Simulation summary

YSc2InGa2N6 in Cm
functional: PBEsol
conduction-band effective mass: 0.43 mₑ

Nb6CN2 in P-31m
functional: LAK
electronic density of states near the Fermi level (within about 0.4 eV): 0.337 states/eV per atom

pyrite-type ZnSe2 in Pa-3, (110) face, 6.6 Å slab
functional: PBEsol
mean NN distance: 2.434 Å
film thickness t from the outermost nuclear positions: 6.384 Å
shortest interatomic distance: 2.401 Å

CaZnBiF in P4/nmm, (100) face, 8.4 Å slab
functional: HSE06@PBE
ionisation energy: 2.9 eV